Calculated properties

Calculations on tetragonal intermetallic CoSn₂ in I4/mcm (under uniaxial strain of -1.2% in the [100] direction) with PBEsol (remark: without LO-TO splitting) yield a top optical phonon of 232 cm⁻¹.
Calculations on tetragonal Ga₂SeI₄ in I4/mmm with PET-OMAD-S (machine-learned potential) (remark: without LO-TO splitting) yield a top optical phonon of 161 cm⁻¹.
With PBEsol, we obtain for rhombohedral intermetallic VTa₄ in R3̄m (remark: without LO-TO splitting) a top optical phonon of 192 cm⁻¹.
Calculations on tetragonal intermetallic ZrTiPt in P4/nmm with PET-OMat-S (machine-learned potential) (remark: without LO-TO splitting) yield a top optical phonon of 282 cm⁻¹.
Calculations on PdAg in Pmmn with r2SCAN (remark: without LO-TO splitting) yield a top optical phonon of 193 cm⁻¹.
Calculations on MnAu2Ga in Fm-3m with HSE06 (remark: without LO-TO splitting) yield a top optical phonon of 169 cm⁻¹.
With PBEsol, we obtain for InAl5AsSb5 in P3m1 (at 3 GPa) (remark: without LO-TO splitting) a top optical phonon of 373 cm⁻¹.
With r2SCAN, we obtain for rhombohedral calcium scandium zirconium oxide (CaSc₂ZrO₆) in R3 (under an applied pressure of 5 GPa) (remark: without LO-TO splitting) a top optical phonon of 685 cm⁻¹.